Within PET-OMat-S (machine-learned potential), SrF2 (Pnma) (+1.2% shear strain between [001] and [010]) is found to have a strain energy per atom of 0.034 meV/atom and a shearing stress (τ) of 0.061 GPa.
V$_2$W$_3$C$_2$N$_3$ (Pm, no. 6) (ε$_{biax}$ = +3% in the (001) plane, all other strains zero) was studied in LDA (remark: doubtful), where its strain energy per atom equals 50.36 meV/atom.